Simulation summary

r2SCAN meta-GGA gives ZnRuSbO6 (space group P42nm) a maximum phonon frequency of 785 cm^-1, an average phonon frequency of 378 cm^-1, a first-moment Debye temperature of 726 K, a largest phonon band gap of 13 cm^-1, a phonon zero-point energy E<sub>ZP</sub> of 70.3 meV atom⁻¹ and a gravimetric heat capacity at constant volume (298 K) of 0.436 J/(g K). r2SCAN+U gives rhombohedral MoVSc<sub>2</sub>O<sub>6</sub> (space group R3) a maximum phonon frequency of 680 cm^-1, a highest Γ-point LO phonon wavenumber of 678 cm^-1, an average phonon frequency of 367 cm^-1, a first-moment Debye temperature of 703 K, a largest phonon band gap of 18 cm^-1 and a phonon zero-point energy E<sub>ZP</sub> of 68.2 meV atom⁻¹. r2SCAN meta-GGA gives orthorhombic BaSi<sub>2</sub>O<sub>5</sub> (space group Pnma) a maximum phonon frequency of 1137 cm^-1, a highest Γ-point LO phonon wavenumber of 1137 cm^-1, an average phonon frequency of 472 cm^-1, a first-moment Debye temperature of 906 K, a largest phonon band gap of 106 cm^-1 and a phonon zero-point energy E<sub>ZP</sub> of 87.8 meV atom⁻¹. r2SCAN meta-GGA gives rhombohedral Sr<sub>2</sub>BN<sub>2</sub>Br (space group R-3m) a maximum phonon frequency of 1806 cm^-1, a highest Γ-point LO phonon wavenumber of 1806 cm^-1, an average phonon frequency of 353 cm^-1, a first-moment Debye temperature of 678 K, a largest phonon band gap of 633 cm^-1 and a phonon zero-point energy E<sub>ZP</sub> of 65.7 meV atom⁻¹. r2SCAN+rVV10 predicts that Rb2MgTe2 (space group Ibam) has a maximum phonon frequency of 290 cm^-1, an average phonon frequency of 104 cm^-1, a first-moment Debye temperature of 200 K, a largest phonon band gap of 85 cm^-1, a phonon zero-point energy E<sub>ZP</sub> of 19.4 meV atom⁻¹ and a gravimetric heat capacity at constant volume (298 K) of 0.268 J/(g K). r2SCAN meta-GGA gives rhombohedral LaSrON (space group R3m) a maximum phonon frequency of 509 cm^-1, a highest Γ-point LO phonon wavenumber of 508 cm^-1, an average phonon frequency of 216 cm^-1, a first-moment Debye temperature of 414 K, a largest phonon band gap of 13 cm^-1 and a phonon zero-point energy E<sub>ZP</sub> of 40.2 meV atom⁻¹. r2SCAN+U predicts that trigonal MnNiZnF<sub>6</sub> (space group P-31c) has a maximum phonon frequency of 494 cm^-1, a highest Γ-point LO phonon wavenumber of 493 cm^-1, an average phonon frequency of 264 cm^-1, a first-moment Debye temperature of 506 K, a largest phonon band gap of 14 cm^-1 and a phonon zero-point energy E<sub>ZP</sub> of 49.1 meV atom⁻¹. r2SCAN meta-GGA predicts that tetragonal VYO<sub>4</sub> (space group I4<sub>1</sub>/amd) has a maximum phonon frequency of 970 cm^-1, a highest Γ-point LO phonon wavenumber of 968 cm^-1, an average phonon frequency of 391 cm^-1, a first-moment Debye temperature of 749 K, a largest phonon band gap of 267 cm^-1 and a phonon zero-point energy E<sub>ZP</sub> of 72.6 meV atom⁻¹. r2SCAN meta-GGA gives AlN (space group R3m) a maximum phonon frequency of 915 cm^-1, a highest Γ-point LO phonon wavenumber of 915 cm^-1, an average phonon frequency of 532 cm^-1, a first-moment Debye temperature of 1021 K, a largest phonon band gap of 46 cm^-1 and a phonon zero-point energy E<sub>ZP</sub> of 99.0 meV atom⁻¹. Experiment gives AlN (wurtzite, P63mc) a zone-centre LO phonon of 910 cm⁻¹ (polar optical phonon) and a Debye temperature of 680 °C, or 953 K. r2SCAN+U+rVV10 predicts that Ge2WF8 (space group P-1) has a maximum phonon frequency of 645 cm^-1, a highest Γ-point LO phonon wavenumber of 640 cm^-1, an average phonon frequency of 253 cm^-1, a first-moment Debye temperature of 485 K, a largest phonon band gap of 53 cm^-1 and a phonon zero-point energy E<sub>ZP</sub> of 47.0 meV atom⁻¹. r2SCAN meta-GGA gives trigonal RuAgTeO<sub>6</sub> (space group P-31c) (remark: may be too low, without LO-TO splitting) a maximum phonon frequency of 660 cm^-1. r2SCAN meta-GGA gives orthorhombic Sc<sub>2</sub>Te (space group Pnma) a maximum phonon frequency of 246 cm^-1, an average phonon frequency of 159 cm^-1, a first-moment Debye temperature of 304 K, a largest phonon band gap of 0 cm^-1, a phonon zero-point energy E<sub>ZP</sub> of 29.5 meV atom⁻¹ and a gravimetric heat capacity at constant volume (298 K) of 0.326 J/(g K). r2SCAN meta-GGA gives monoclinic Y<sub>2</sub>OC<sub>2</sub>N<sub>4</sub> (space group C2/c) a maximum phonon frequency of 2152 cm^-1, a highest Γ-point LO phonon wavenumber of 2152 cm^-1, an average phonon frequency of 539 cm^-1, a first-moment Debye temperature of 1033 K, a largest phonon band gap of 729 cm^-1 and a phonon zero-point energy E<sub>ZP</sub> of 100.2 meV atom⁻¹. r2SCAN meta-GGA predicts that BaSr3Zr4O12 (space group Pm) has a maximum phonon frequency of 791 cm^-1, an average phonon frequency of 294 cm^-1, a first-moment Debye temperature of 565 K, a largest phonon band gap of 134 cm^-1, a phonon zero-point energy E<sub>ZP</sub> of 54.7 meV atom⁻¹ and a gravimetric heat capacity at constant volume (298 K) of 0.430 J/(g K). r2SCAN meta-GGA predicts that orthorhombic Mg<sub>3</sub>SeS<sub>2</sub> (space group Immm) has a maximum phonon frequency of 384 cm^-1, a highest Γ-point LO phonon wavenumber of 384 cm^-1, an average phonon frequency of 205 cm^-1, a first-moment Debye temperature of 393 K, a largest phonon band gap of 0 cm^-1 and a phonon zero-point energy E<sub>ZP</sub> of 38.1 meV atom⁻¹. r2SCAN meta-GGA predicts that rhombohedral Sn<sub>2</sub>Ru<sub>3</sub>Nb<sub>2</sub> (space group R3m) has a maximum phonon frequency of 283 cm^-1, a highest Γ-point LO phonon wavenumber of 283 cm^-1, an average phonon frequency of 176 cm^-1, a first-moment Debye temperature of 337 K, a largest phonon band gap of 0 cm^-1 and a phonon zero-point energy E<sub>ZP</sub> of 32.7 meV atom⁻¹. r2SCAN meta-GGA predicts that Sr2CuO2F2 (space group I4/mmm) (remark: may be too low, without LO-TO splitting) has a maximum phonon frequency of 492 cm^-1. r2SCAN meta-GGA gives tetragonal ScSmSi (space group I4/mmm) a maximum phonon frequency of 285 cm^-1, an average phonon frequency of 169 cm^-1, a first-moment Debye temperature of 325 K, a largest phonon band gap of 0 cm^-1, a phonon zero-point energy E<sub>ZP</sub> of 31.5 meV atom⁻¹ and a gravimetric heat capacity at constant volume (298 K) of 0.314 J/(g K). r2SCAN+rVV10 gives tetragonal Ge<sub>5</sub>Te<sub>4</sub>Se (space group I4/mmm) (remark: has imaginary modes; may be too low, without LO-TO splitting) a maximum phonon frequency of 177 cm^-1. r2SCAN meta-GGA predicts that grossite (Al<sub>4</sub>CaO<sub>7</sub>) has a maximum phonon frequency of 1021 cm^-1, a highest Γ-point LO phonon wavenumber of 1021 cm^-1, an average phonon frequency of 464 cm^-1, a first-moment Debye temperature of 890 K, a largest phonon band gap of 14 cm^-1 and a phonon zero-point energy E<sub>ZP</sub> of 86.2 meV atom⁻¹. r2SCAN meta-GGA predicts that hexagonal Ru<sub>2</sub>SrO<sub>6</sub> (space group P6<sub>3</sub>/mcm) has a maximum phonon frequency of 663 cm^-1, an average phonon frequency of 360 cm^-1, a first-moment Debye temperature of 690 K, a largest phonon band gap of 92 cm^-1, a phonon zero-point energy E<sub>ZP</sub> of 66.9 meV atom⁻¹ and a gravimetric heat capacity at constant volume (298 K) of 0.442 J/(g K). r2SCAN meta-GGA gives tolovkite (IrSbS) (space group P2<sub>1</sub>3) a maximum phonon frequency of 360 cm^-1, an average phonon frequency of 212 cm^-1, a first-moment Debye temperature of 407 K, a largest phonon band gap of 50 cm^-1, a phonon zero-point energy E<sub>ZP</sub> of 39.5 meV atom⁻¹ and a gravimetric heat capacity at constant volume (298 K) of 0.196 J/(g K). r2SCAN meta-GGA predicts that monoclinic Nb<sub>3</sub>CaO<sub>8</sub> (space group Cm) (remark: may be too low, without LO-TO splitting) has a maximum phonon frequency of 937 cm^-1. r2SCAN+rVV10 gives Cu(O2)F (space group C2221) (remark: may be too low, without LO-TO splitting) a maximum phonon frequency of 1192 cm^-1.